First-principles data

bare CoSi2(111), ending in a Si-Co-Si trilayer, surface Si atom (bonded to 2 Co and Si, and to F and C of the adsorbate; 0.6 Å above the adsorbate-free surface's top heavy atom) beside reacted CF2 (split into CF (on Co and Si) and F (on Si)), coverage 0.91 per nm² / r2SCAN+rVV10 (remark: other products may be lower) / shortest Si–Co bond length: 2.13 angstrom / length of the longest silicon–cobalt bond: 2.49 angstrom / bonded Si–Si distance: 2.61 angstrom / bond length between surface Si and adsorbate F: 1.59 angstrom / bond length between surface Si and adsorbate C: 1.83 angstrom